Computed values

ZrTaRu2 in P4/mmm (-1.2% uniaxial strain along [100]) was studied in DFT (r2SCAN), where its length of lattice vector c equals 6.681 angstrom, its density equals 11.98 g/cm³, its mean nearest-neighbour (NN) spacing equals 2.744 angstrom, its shortest Ru nearest-neighbour distance equals 2.711 angstrom, its maximum distance from Ru to its first-shell neighbors equals 3.566 angstrom and its mean transverse strain ε_trans equals 0.367 %.